HSE06 gives the W_Hf-S_O associate in monoclinic HfO2 (P2_1/c) (remark: S_O–W_Hf(+6) may not be converged; the host may rearrange around S_O–W_Hf(+6); a level of S_O–W_Hf may be missing) a total magnetic moment in charge state +6 of 0 μ_B.